{"formula": "orthorhombic Ru2CoNi", "sg": "Pmm2, orthorhombic", "xc": "PBEsol", "net magnetic moment [μB per atom]": 0.43}
{"formula": "hexagonal Co5Ru3", "sg": "P-6m2, hexagonal", "xc": "revPBE", "net magnetic moment [μB per atom]": 1.03}
{"formula": "hexagonal V3WS4Se4", "sg": "P-6m2, hexagonal", "xc": "PBE+D3(BJ)", "net magnetic moment [μB per atom]": 0.20}
{"formula": "trigonal Co4Cu3", "sg": "P3m1, trigonal", "case": "+4.5% shear strain between [1-100] and [11-20]", "xc": "PBE", "net magnetic moment [μB per atom]": 0.90}